First-principles data

reaction MoCp(CO)* → Mo(Cp)* + CO* on Mo(111) by non-spin-polarized r2SCAN+rVV10//rev-vdW-DF2 in VASP (remark: the same calculation in rev-vdW-DF2 missed its lab check; these minima needn't be the lowest) → forward barrier height from the neighboring reactant-side minimum to the saddle point 0.044 eV, reverse E<sub>a</sub> from the product-side minimum next to the TS 0.731 eV
InGaZnO4 (P2/m), vacancy of Ga next to interstitial H, Ga and Zn ordered in rows, charge -2, Cs symmetry, local vibrational mode: the highest of 3, mainly a stretch of O-H by r²SCAN → harmonic frequency ω 3418 cm-1, ω<sub>harm</sub> (defect H → D) 2490 cm-1, harmonic frequency ω with an O atom 0.98 Å away from the defect's H labeled as ¹⁸O instead of ¹⁶O 3407 cm-1
Bi-substituted 3C-SiC (F-43m) at a doping level of 1.8×10²¹ atoms/cm³ (3.7% of Si lattice positions), periodic array of neutral dopants, at the undoped r2SCAN lattice, no spin-orbit coupling by LAK on r2SCAN geometries (remark: not checked against measurements) → folding-corrected band slope dE/dk at the Fermi surface relative to the undoped band's 0.97, band-unfolding weight on the Fermi surface 95 %, Bi band character at E<sub>F</sub> 6.4 %, projection of the pristine host band onto the atom the dopant replaces, at the Fermi surface 2.6 %
4H-SiC, C<sub>i</sub>–H<sub>i</sub> pair, 4H polytype, charge +1, Cs symmetry by HSE06 at r2SCAN's lattice → bond length r(C–H) in the defect centre 1.093 Å
YNi<sub>12</sub>B<sub>6</sub> (R-3m, #166), r2SCAN structure by r2SCAN + Boltzmann transport with a constant mean free path (remark: this method missed its lab check; the bands' parts of the mean Hall coefficient nearly cancel, so unequal scattering could change even its sign) → Hall carrier concentration n<sub>H</sub> at 295 K (from the magnitude of the mean R<sub>H</sub>) 22.0 ×10²² cm⁻³, Hall mobility per nanometre of carrier mean free path (T = 295 K) 0.206 cm² V⁻¹ s⁻¹
reaction cyclo[C(CH)CCHCHCH]* → cyclo[CCCHCHCH]* + CH* on Al/Sc-terminated Al3Sc(111) by RPBE//rev-vdW-DF2 → activation energy from the adsorbed reactant 1.29 eV
Cu<sub>2</sub>O(100) with 5.6 bridging OH/nm² (model of native copper oxide), reaction O-[C3H9Si]* + MoCl5 → O-MoCl4* + [C3H9Si]Cl at a full inhibitor layer of (dimethylamino)trimethylsilane (bound by SiMe3(NMe2) + H* → SiC3H9* + C2H7N; 2.8 per nm²), less one molecule per cell,, 1.43 nm² cell, gas at 10 Pa by transition-state theory on HSE06-D3(BJ)//r2SCAN+rVV10 (remark: not checked against measurements; an unconfirmed saddle; its electronic state is in doubt; other bonds change too; with estimated vibrations) → log10 of the net rate per site in s⁻¹ at 250 °C, ignoring competing reactions -10.3, log10 of the net rate per site in s⁻¹ at 400 °C, ignoring competing reactions -5.1, log10 of the net rate per site in s⁻¹ at 550 °C, ignoring competing reactions -1.9
Rh(111)/Si-terminated 3C-SiC(111) coincidence interface containing Co, substituting for Rh 1.0 Å from the interface plane, one solute atom per 0.75 nm², matched at 4:3 surface cells, rotated by 30°, SiC strained by 0.7% and 0.7% by r²SCAN (remark: not checked against measurements; an idealized interface, with no sites tried inside the SiC) → segregation energy ΔE<sub>seg</sub> from a bulk Rh substitutional site (negative if bound) -0.10 eV